Simulation summary

Q: What does HSE06 give for the Mn_{B} defect in zinc-blende boron nitride?
A: The distance from the Mn atom to its nearest neighbour, N (charge +2) is 1.72 Å, the displacement of the Mn atom from the lattice site (charge +2) is 0.02 Å, the distance from the Mn atom to its nearest neighbour, N (charge +1) is 1.74 Å, the displacement of the Mn atom from the lattice site (charge +1) is 0.01 Å, the distance from the Mn atom to its nearest neighbour, N (charge 0) is 1.78 Å and the displacement of the Mn atom from the lattice site (charge 0) is 0.00 Å.